First-principles data

MoF_ads on molybdenum (111) / rev-vdW-DF2 / net Bader charge on the adsorbate -0.50 e / work function change on adsorption (one adsorbate per 1.2 nm²) 0.19 eV / highest harmonic wavenumber of the adsorbate 433 cm-1
Ru(CH₃C(CH)C(CH₂)CH₃) fragment adsorbed on the (101̄5) surface of ruthenium / rev-vdW-DF2 / net Bader charge on the adsorbate -0.33 e / work function change on adsorption (one adsorbate per 1.35 nm²) -0.51 eV / highest harmonic wavenumber of the adsorbate 3037 cm-1